First-principles data

compound	case	method	remark	isotropic ¹⁷⁷Hf hyperfine coupling a [MHz]	axial ¹⁷⁷Hf hyperfine coupling b (A∥ = a + 2b) [MHz]
m-HfO2	Nb_Hf–Sn_Hf, charge -2, spin 1/2, about C1 symmetry, nucleus: Hf with 7 O at 2.06 to 2.26 Å, 3.42 Å from the atom with the most spin	r2SCAN on HSE06 geometries	hardly checked against measurements for such a metal; the isotropic part lacks core polarization	7.23	0.23